When KCrAlH6 [P-6m2] is calculated with r2SCAN, the site-averaged Cr spin moment (incl. induced contributions) is 2 μ_B.

We ran r2SCAN on Y₈AgIn₃ [P6₃mc] and found that its formation enthalpy is -0.43 eV per atom.